DFT results

Task: estimate the r2SCAN, from the Fermi surface result for TaNiPt2 (Pmmn, no. 59).
Answer: average plasma frequency 3.90 eV